Computed values

Mn2Rh3Ge (space group P-3m1); r2SCAN; E_form: -0.58 eV atom⁻¹
BaScAgSe3 (space group P21/m); LDA (remark: doubtful: it includes the strain energy of another functional's geometry); E_form: -1.56 eV atom⁻¹
Ti2Al (space group P-62m); LDA (remark: doubtful: it includes the strain energy of another functional's geometry); E_form: -0.25 eV atom⁻¹
Cs2TlAs (space group P21/m); PBEsol; E_form: -0.35 eV atom⁻¹
Ti2MoAu (space group P4/mmm); BLYP (remark: doubtful: it includes the strain energy of another functional's geometry); E_form: -0.35 eV atom⁻¹
BaSr3Au4Sn4 (space group C2/m); r2SCAN (remark: doubtful: it includes the strain energy of another functional's geometry); E_form: -0.75 eV atom⁻¹
Fe11Co (space group P-6m2); SevenNet-l3i5 (machine-learned potential); E_form: -0.04 eV atom⁻¹
Sc3Rh2PdGa3 (space group P-62m); vdW-DF2 (remark: doubtful: it includes the strain energy of another functional's geometry); E_form: -0.74 eV atom⁻¹
Y3Al3In2N8 (space group P2/m); mBEEF; E_form: -0.97 eV atom⁻¹
Fe4RhPd4 (space group I4/mmm); PET-OMat-S (machine-learned potential); E_form: -0.03 eV atom⁻¹
SmLu3S8 (space group P1); SevenNet-0 (machine-learned potential); E_form: -1.66 eV atom⁻¹
Au4Cu2Zn3 (space group C2/m); r2SCAN+SOC; E_form: -0.16 eV atom⁻¹
Bi4Si3O12 (space group I-43d); HSE06 (remark: doubtful: it includes the strain energy of another functional's geometry); E_form: -2.09 eV atom⁻¹
CaMgP (space group I4/mmm); HSE06 (remark: doubtful: it includes the strain energy of another functional's geometry); E_form: -0.92 eV atom⁻¹
NiCo3Ru (space group Cmcm); PBEsol; E_form: 0.10 eV atom⁻¹
HfTiAg10 (space group I4/mmm); optB88-vdW (remark: doubtful: it includes the strain energy of another functional's geometry); E_form: 0.03 eV atom⁻¹
AgCuF3 (space group Pnma); HSE06 (remark: doubtful: it includes the strain energy of another functional's geometry); E_form: -1.49 eV atom⁻¹
BiYO3 (space group Pna21); PBEsol; E_form: -2.46 eV atom⁻¹
SrFe2O6 (space group P-31m); r2SCAN+rVV10 (remark: doubtful: it includes the strain energy of another functional's geometry); E_form: -1.79 eV atom⁻¹
Rh2AgZn3 (space group Cmmm); r2SCAN; E_form: -0.37 eV atom⁻¹
La3Cu (space group P4/mmm); r2SCAN+SOC; E_form: -0.05 eV atom⁻¹
Ca3Y3As2PS3 (space group Cm); r2SCAN+rVV10; E_form: -2.12 eV atom⁻¹
LiSO3F (space group C2/m); HSE06 (remark: doubtful: it includes the strain energy of another functional's geometry); E_form: -1.93 eV atom⁻¹
K2Hg2AsSb (space group P3m1); HSE06 (remark: doubtful: it includes the strain energy of another functional's geometry); E_form: -0.41 eV atom⁻¹